Compound & Symmetry & System & Theory & Remark & Result \\
\hline
InP & - & niobium at the indium position (NbIn), lowest-energy configuration for each charge state & DD-r2SCAN & - & transition level above valence band (+1/0) 0.62 eV; pressure coefficient of the transition level's height above the valence band (+1/0) -6 meV/GPa; pressure coefficient of the transition level's depth below the conduction band (+1/0) 93 meV/GPa \\
quartz (O₂Si) & #154 & interstitial sodium atom paired with boron at the silicon position (Naᵢ–B_Si), charge +1, spin 1/2, about C1 symmetry, nucleus: Si with 4 O at 1.59 to 1.67 Å, 1.67 Å from the atom with the most spin & DD-PBE0 on HSE06 geometries & not fully relaxed; the isotropic part lacks core polarization & isotropic ²⁹Si hyperfine coupling a 35.9 MHz; axial ²⁹Si hyperfine coupling b (A∥ = a + 2b) -0.68 MHz \\
MgO & - & titanium at the magnesium position paired with fluorine at the oxygen position (TiMg–FO), charge +1, spin 1, about C4v symmetry, nucleus: Ti with 5 O at 2.13 to 2.16 Å and 1 F at 2.24 Å, part of the defect and with the most spin & hybrid DFT (HSE06) & - & net spin on the atom (in its Voronoi cell) 1.683 electrons; net s spin on the atom (in its PAW sphere) 0.009 electrons; net p spin on the atom (in its PAW sphere) 0.010 electrons; net d spin on the atom (in its PAW sphere) 1.596 electrons \\
Si₂Cl₆(ads) on TiSi₂(111) (C54 phase, Si-terminated, precovered with CH₃CH(CH₃)O at 3.7 × 10¹⁴ cm⁻²) & - & periodic surface cell of 1.36 square nanometres & r2SCAN+rVV10//rev-vdW-DF2 & the same calculation in rev-vdW-DF2 missed its lab check on clean surfaces; the surface itself rearranges & adsorption energy (negative if bound) -0.57 eV; change in adsorption energy from the clean surface (positive if weaker) -0.07 eV \\
amorphous GeS2 & - & reaction S-S + CH3OH → S-OCH3 + H-S of one molecule with one S-S bond, at one 2.06 Å bond picked as typical, with the attacked S bonded to 1 S and 1 Ge, and the leaving S to 2 S at an angle of 107° to the bond & PBE0-D3(BJ) on r2SCAN+rVV10 geometries & not checked against measurements; a learned potential made the glass & energy of the molecule beside the bond before it reacts (relative to the free gas and the empty glass) -0.50 eV \\
B₂Ti & #191 & vacancy-assisted niobium migration, substitutional on the Ti site, paired with V_Ti & RPBE on r2SCAN geometries & not checked against measurements; activation energies built on it missed their lab check & migration barrier (within the (001) plane) 7.06 eV; upper bound on the migration barrier (in all three dimensions) 10.08 eV; top of the highest hop in which the guest moves (above the lowest guest-vacancy pair) 7.06 eV \\
amorphous In-Ga-Zn oxide (In:Ga:Zn = 2:1:3) & - & In atom (bonded to 6 O; 2.71 Å from the defect) at interstitial H (charge +1; as a hydroxyl; nearest metals In at 2.5 Å, In at 2.6 Å, Ga at 2.6 Å, Zn at 2.7 Å and In at 2.7 Å) & LAK on r2SCAN geometries & such values missed their lab check, which had only other elements; a learned potential made the glass & quadrupole coupling C_Q of ¹¹⁵In 208 MHz \\
Pca2_1 Hf₀.₅Zr₀.₅O₂:Ca with 3.12% Ca on the cation sublattice and 1.56% compensating plus 1.56% uncompensated V_O on the O sublattice & - & fully relaxed Zr₁₆Hf₁₅CaO₆₂ supercell, one special quasi-random structure & DFT (r2SCAN) & not checked against measurements & Hill bulk modulus 209 GPa; Hill shear modulus 102 GPa \\
gaseous CoCp(chd) & - & name: (1,3-cyclohexadiene)(cyclopentadienyl)cobalt & ωB97M-V//ωB97X-D3(BJ) & spin-contaminated & Co 3d share of the extra electron's orbital in the relaxed anion 63 %; C 2p share of the extra electron's orbital in the relaxed anion 34 %; root-mean-square radius of the extra electron's orbital in the relaxed anion 1.7 Å \\
Si(100)-(2×1), with one OH and one H on each dimer, and every OH on the same side of the row & - & O atom (in CH2O; bonded to C, and to Si of the surface) of reacted HCHO (inserted into a surface Si-Si bond), coverage 0.85 per nm² & r2SCAN ΔSCF on r2SCAN+rVV10 geometries & the surface is metastable, as it has a lower form; other products may be lower & core-level O 1s binding energy (from the vacuum level of the adsorbate-free surface, calibrated to one measured line) 536.28 eV \\
GaSb & F-43m & Si on Ga's site at the Sb core of the 30° Shockley partial, Burgers vector 1/6⟨112⟩, line along ⟨110⟩, glide plane (111), core structure: glide set, with its core atoms paired along the line, one defect per 17.3 Å of line & DFT (r2SCAN) & this method missed its lab check in Si; includes the potential of a charged line, which depends on the cell & binding energy to the dislocation (positive if they attract, Fermi level 0.09 eV above the valence band) 0.05 eV; binding energy to the dislocation (positive if they attract, Fermi level 0.36 eV above the valence band) 0.23 eV \\
In-Ga-Zn oxide (amorphous, 5:1:6 metal atomic ratio) & - & In atom (bonded to 4 O; to 5 O without the defect; 2.40 Å from the defect) at an O vacancy (charge +2; the missing O was bonded to 2 In and 1 Ga; nearest metals Ga at 1.8 Å, In at 2.4 Å, In at 2.6 Å, Zn at 3.2 Å and In at 3.5 Å) & DFT (r2SCAN) & such values missed their lab check, which had only other elements; a learned potential made the glass & quadrupole coupling C_Q of ¹¹⁵In -218 MHz; field-gradient asymmetry η 0.50 \\
the reaction Ta(CH3)3Cl2* → Ta(CH2)(CH3)2Cl2* + H* on Al-terminated Al3Ta(110) precovered with 17.2 Al per nm² & - & 1.4 nm² cell & harmonic transition-state theory on rev-vdW-DF2 & this method missed its lab check on clean surfaces' barriers; the barrier may be too high, as the path starts above the reactants' lowest state; a lower path, on which other bonds change too, may exist; may be too fast, as any rise to the separated fragments isn't counted & log10 of the forward rate constant in s⁻¹ (200 °C) -1.0; log10 of the forward rate constant in s⁻¹ (300 °C) 1.2; log10 of the forward rate constant in s⁻¹ (400 °C) 2.8; log10 of the reaction probability per collision from the gas (300 °C) -12.0 \\
monoclinic HfO₂ & - & oxygen monovacancy paired with strontium at the hafnium position (VO–SrHf), O site in a shell of 3 Hf, mean radius 2.08 Å, charge states 0 and -1 with net moments of 0 μB and 1 μB respectively & HISS & the host also self-traps holes; such values missed their lab check & vertical emission energy if radiative (hole capture at charge -1) 3.60 eV; vertical photoionization energy (hole release from charge 0) 6.46 eV \\
non-passivated (112̄0) surface of 4H-SiC & - & C atom (bonded to 3 H and N; the higher in binding energy of 2 such) of intact adsorbed SiMe3(NMe2), coverage 0.93 × 10¹⁴ cm⁻² & PBEsol ΔSCF on r2SCAN+rVV10 geometries & not checked against measurements; at best metastable, as a reacted form is lower & core-level C 1s binding-energy shift (relative to C bonded to 3 H and N in gaseous SiMe3(NMe2)) 0.07 eV \\
structurally rearranged model of a-Si₃N₄ with F and NH species & - & one impact of a neutral 25 eV He atom, at normal incidence onto a 0 K slab, aimed 0.1 Å from the highest Si, flight line 0.69 Å from F (0.6 Å above the top) and 0.10 Å from Si (0.8 Å below the top), depth below the top host atom, heights above it negative & r2SCAN molecular dynamics & one trajectory, not a mean; a learned potential made the glass & depth of the projectile (at 11 fs) -0.61 Å; depth of the projectile (at 13.3 fs) -0.40 Å; depth of the projectile (at 23.9 fs) -0.06 Å; depth of the projectile (at 36.4 fs) -0.57 Å; depth of the projectile (at 44.9 fs) -1.48 Å; depth of the projectile (at 56.1 fs) -2.69 Å \\